First-principles data

| crystal | symmetry | method | result |
|---|---|---|---|
| ZnCuBaF7 | P21/c | r²SCAN | minimum copper–fluorine bond distance d_min 1.85 Å; minimum zinc–fluorine bond distance d_min 1.90 Å; minimum barium–fluorine bond distance d_min 2.61 Å |
| RhNiCr2 | Pmmn | r²SCAN | minimum chromium–nickel bond distance d_min 2.58 Å; minimum chromium–rhodium bond distance d_min 2.59 Å |
| CsCrPuCl6 | C2 | r2SCAN+U | minimum chromium–chlorine bond distance d_min 2.40 Å; minimum plutonium–chlorine bond distance d_min 2.68 Å; minimum cesium–chlorine bond distance d_min 3.49 Å |
| GaAg2SbTe4 | Fmm2 | r2SCAN+rVV10 | minimum gallium–tellurium bond distance d_min 2.59 Å; minimum silver–tellurium bond distance d_min 2.78 Å; minimum antimony–tellurium bond distance d_min 2.89 Å |